Simulation summary

Q: What does PET-OMAD-S (machine-learned potential) give for Zn substituting for Mg in BaCaMgAu2 (I-4m2) (1 in 5)?
A: The substitution energy is 0.2 eV.

Q: What does DFT-PBEsol give for a Mn substitutional on Ni (MnNi) (site 1 of 4) in Ti₄Ni₄Ge₃Si₅ (#6) (site fraction 1/8)?
A: The substitution energy is 0.5 eV.

Task: estimate the DFT-HSE06 result for a Sb substitutional on Te (SbTe) in ordered CdSe₀.₇₅Te₀.₂₅ (#38) (site fraction 1/4).
Answer: substitution energy 2.0 eV

Q: What does r2SCAN+rVV10 give for a Si substitutional on S (SiS) in GaS (gallium(II) sulfide) (#166) (site fraction 1/14)?
A: The substitution energy is 3.5 eV.

Task: estimate the DFT (LDA) result for a Zn substitutional on Cd (ZnCd) in CsAgCdTe₂ (#119) (site fraction 1/5) (remark: doubtful: it includes the strain energy of another functional's geometry).
Answer: substitution energy 0.2 eV

Q: What does SevenNet-l3i5+D3(BJ) (machine-learned potential) give for a Se substitutional on Sb (SeSb) (site 1 of 3) in In₅GaP₃Sb₃ (#156) (site fraction 1/9)?
A: The substitution energy is -1.0 eV.

Q: What does DFT-r2SCAN give for a Ta substitutional on Mg (TaMg) in ilmenite-type magnesium metasilicate (site fraction 1/8) (remark: doubtful)?
A: The substitution energy is 6.3 eV.

Q: What does SOGGA give for Mo substituting for Hf in Sc4Hf3TaN8 (R-3m) (1 in 6) (remark: doubtful: it includes the strain energy of another functional's geometry)?
A: The substitution energy is 3.0 eV.

Task: estimate the r2SCAN+rVV10 result for a Cd substitutional on Ag (CdAg) (5-fold site) in Ag₂HPO₄ (silver hydrogen phosphate) (#151) (site fraction 1/6).
Answer: substitution energy -0.7 eV

Q: What does PET-OMat-S (machine-learned potential) give for a Ti substitutional on Nb (TiNb) in CsNbCl₆ (cesium hexachloroniobate(V)) (#166) (site fraction 1/4)?
A: The substitution energy is 0.4 eV.

Task: estimate the DFT-HSE06 result for a Ga substitutional on Cd (GaCd) (site 5 of 6) in Cd₆Se₅Te (#6) (site fraction 1/12) (remark: doubtful: it includes the strain energy of another functional's geometry).
Answer: substitution energy 1.1 eV

Q: What does PET-MAD-S 1.6 (machine-learned potential) give for a Sb substitutional on Ga (SbGa) in Ta₂GaC MAX phase (site fraction 1/8)?
A: The substitution energy is 0.8 eV.

Q: What does optB88-vdW give for an Ir substitutional on Cu (IrCu) in CuBC₄N₄ (copper(I) tetracyanoborate) (#215) (site fraction 1/4) (remark: doubtful: it includes the strain energy of another functional's geometry)?
A: The substitution energy is 1.8 eV.

Task: estimate the DFT-r2SCAN result for Ga substituting for Sn (next to 3 S and 3 Se) in Pb3Sn3S4Se2 (P-1) (1 in 9) (remark: doubtful: the cells may differ in a second way, such as a distortion that only some of them made, so their differences needn't come from the stated change).
Answer: substitution energy 0.4 eV

Task: estimate the DFT-PBEsol result for a Se substitutional on S (SeS) in a sheet of CoTeS (site fraction 1/12).
Answer: substitution energy 0.1 eV

Q: What does HSE06+D3(BJ) give for Nb substituting for Te (6-fold site) in beta-As2Te3 (R-3m) (1 in 21) (remark: doubtful: it includes the strain energy of another functional's geometry)?
A: The substitution energy is 0.9 eV.

Task: estimate the SevenNet-0 (machine-learned potential) result for an As substitutional on Te (AsTe) in Cd₂HgSe₂Te (#44) (site fraction 1/5).
Answer: substitution energy 0.7 eV

Q: What does PET-OMAD-S (machine-learned potential) give for Bi substituting for Sb in In2Al2As3Sb (P3m1) (1 in 4)?
A: The substitution energy is 0.5 eV.

Task: estimate the DFT-HSE06 result for a Co substitutional on Cu (CoCu) in orthorhombic copper germanate (#51) (site fraction 1/6) (remark: not the ground state; doubtful: it includes the strain energy of another functional's geometry).
Answer: substitution energy -1.4 eV

Q: What does PET-OMat-S (machine-learned potential) give for a Si substitutional on P (SiP) (site 4 of 5) in In₄Al₄P₅Sb₃ (#6) (site fraction 1/10)?
A: The substitution energy is 1.4 eV.

Q: What does r2SCAN+D3(BJ)-ATM give for a Re substitutional on Zn (ReZn) in ilmenite-type zinc metastannate (#148) (site fraction 1/8)?
A: The substitution energy is 3.7 eV.

Task: estimate the DFT-PBEsol result for a Ni substitutional on Rh (NiRh) in ScHfRhZn (#216) (site fraction 1/8).
Answer: substitution energy 0.9 eV

Task: estimate the DFT-HSE06 result for a Mg substitutional on In (MgIn) in InBi (indium bismuthide) (#129) (site fraction 1/16) (remark: doubtful: it includes the strain energy of another functional's geometry).
Answer: substitution energy -0.3 eV

Q: What does DFT-HSE06 give for a Bi substitutional on Si (BiSi) in Co₃Al₃Si (#166) (site fraction 1/4) (remark: doubtful: it includes the strain energy of another functional's geometry)?
A: The substitution energy is 2.6 eV.